{"compound": "gas-phase dissociative ionization e⁻ + Ti(CH2SiMe3)Cl3 → Ti(CH2SiMe3)Cl2 + Cl⁺ + 2 e⁻", "method": "ωB97M-V//ωB97X-D3(BJ)", "remark": "not checked against measurements", "minimum energy thermochemically required for the reaction at 0 K [eV]": 17.04}
{"compound": "the gas-phase dissociative electron attachment e⁻ + ZrCl3(Me-amd) → ZrCl2(Me-amd)⁻ + Cl", "system": "Me-amd: N,N'-dimethylacetamidinato", "method": "ωB97M-V//ωB97X-D3(BJ)", "remark": "not checked against measurements; a ground state's spin is unsure", "minimum energy thermochemically required for the reaction at 0 K [eV]": 4.37}
{"compound": "gas-phase reaction e + IrOI → IrO + I⁺ + 2e", "method": "B2GP-PLYP-D3(BJ)//ωB97X-D3(BJ)", "remark": "not checked against measurements; includes a large, rough spin-orbit shift; a ground state's spin is unsure", "minimum energy thermochemically required for the reaction at 0 K [eV]": 13.16}
{"compound": "gas-phase ion-pair formation e⁻ + Si(O)MeCl → Si(O)Me⁺ + Cl⁻ + e⁻", "method": "B2GP-PLYP-D3(BJ)//ωB97X-D3(BJ)", "remark": "not checked against measurements", "minimum energy thermochemically required for the reaction at 0 K [eV]": 9.10}
{"compound": "the gas-phase dissociative ionization e⁻ + SnF4(OH2) → SnF3(OH2)⁺ + F + 2 e⁻", "method": "PBE0-D3(BJ)//ωB97X-D3(BJ)", "remark": "not checked against measurements", "minimum energy thermochemically required for the reaction at 0 K [eV]": 12.84}
{"compound": "gas-phase dissociative electron attachment e⁻ + AlH(OtBu) → AlH + OtBu⁻", "method": "PBE0-D3(BJ)//ωB97X-D3(BJ)", "remark": "not checked against measurements", "minimum energy thermochemically required for the reaction at 0 K [eV]": 1.82}
{"compound": "dissociative ionization of gaseous TeH(CF₃) by electron impact to give TeH + CF₃⁺ + 2 e⁻", "method": "ωB97M-V//ωB97X-D3(BJ)", "remark": "not checked against measurements", "minimum energy thermochemically required for the reaction at 0 K [eV]": 11.10}
{"compound": "gas-phase reaction e + CuH₂ → CuH + H⁺ + 2e", "method": "r²SCAN-D4//ωB97X-D3(BJ)", "remark": "not checked against measurements", "minimum energy thermochemically required for the reaction at 0 K [eV]": 15.21}
{"compound": "gas-phase ion-pair formation e⁻ + GaMe2(NSi2H6) → GaMe(NSi2H6)⁺ + CH3⁻ + e⁻", "method": "CCSD(T)//ωB97X-D3(BJ)", "remark": "not checked against measurements", "minimum energy thermochemically required for the reaction at 0 K [eV]": 9.48}
{"compound": "Mo(OH)⁺ formation from gas-phase MoO(OH) (e⁻ + MoO(OH) → Mo(OH)⁺ + O + 2e⁻)", "method": "B2GP-PLYP-D3(BJ)//ωB97X-D3(BJ)", "remark": "not checked against measurements", "minimum energy thermochemically required for the reaction at 0 K [eV]": 14.30}
{"compound": "GeCl₂(OH)⁻ formation by electron attachment to gas-phase GeCl₃(OH) with loss of a neutral chlorine atom", "method": "CCSD(T)//ωB97X-D3(BJ)", "remark": "not checked against measurements", "minimum energy thermochemically required for the reaction at 0 K [eV]": 0.40}
{"compound": "gas-phase reaction e + AlFBr₂ → AlFBr + Br⁺ + 2e", "method": "r²SCAN-D4//ωB97X-D3(BJ)", "remark": "not checked against measurements", "minimum energy thermochemically required for the reaction at 0 K [eV]": 15.99}
{"compound": "the gas-phase ion-pair formation e⁻ + HfCl(OH)2 → HfCl(OH)⁺ + OH⁻ + e⁻", "method": "B2GP-PLYP-D3(BJ)//ωB97X-D3(BJ)", "remark": "not checked against measurements", "minimum energy thermochemically required for the reaction at 0 K [eV]": 10.88}
{"compound": "reaction Sb(NH₂)₂(g) + e⁻ → Sb(NH₂)⁻(g) + NH₂(g)", "method": "r²SCAN-D4//ωB97X-D3(BJ)", "remark": "not checked against measurements", "minimum energy thermochemically required for the reaction at 0 K [eV]": 1.58}
{"compound": "LuH⁺ formation from gas-phase LuH₂ (e⁻ + LuH₂ → LuH⁺ + H + 2e⁻)", "method": "B2GP-PLYP-D3(BJ)//ωB97X-D3(BJ)", "remark": "not checked against measurements", "minimum energy thermochemically required for the reaction at 0 K [eV]": 8.76}
{"compound": "gas-phase reaction e + InF(OH) → In(OH) + F⁺ + 2e", "method": "r²SCAN-D4//ωB97X-D3(BJ)", "remark": "not checked against measurements", "minimum energy thermochemically required for the reaction at 0 K [eV]": 20.58}